| Formula | Space group | System | Theory | Remark | Result |
|---|---|---|---|---|---|
| AuCu3-type Ga₃Np | - | - | r2SCAN meta-GGA | - | E_f -0.4 eV atom⁻¹ |
| AgCs₅O₂Te | P4/mmm | - | TPSS | - | computed minimum direct band gap 1.467 eV |
| VHfSe₃Te | Pm | - | rVV10 | - | net magnetic moment μ 0.2 Bohr magnetons per atom |
| Pd4Ni4Si3Ge | I4mm | - | PET-OMat-S (machine-learned potential) | - | Hill shear modulus 58.45 GPa; Young's modulus (Voigt–Reuss–Hill average) 157.8 GPa; elastic modulus C11 280.7 GPa; elastic modulus C12 94.36 GPa; elastic modulus C13 133.6 GPa; elastic modulus C33 306.1 GPa |
| Al₄Cu₃Co | Cmmm | - | r2SCAN meta-GGA | - | volume 12 Å³ per atom |
| bismuth tungstate | Aea2 | (001) biaxial strain, ε_∥ = -4.5%, ε_⊥ = 0 | PET-OMat-S (machine-learned potential) | - | strain-induced change in total energy 41.86 meV per atom; average in-plane stress (tensile positive) -11.47 GPa |
| RhCs₃F₆ | R3̄ | - | r2SCAN meta-GGA | doubtful | effective mass of electrons 2.22 mₑ |
| Fe₃MnSi₄ | R3 | - | MACE-MPA-0 (machine-learned potential) | - | B_0 164 GPa |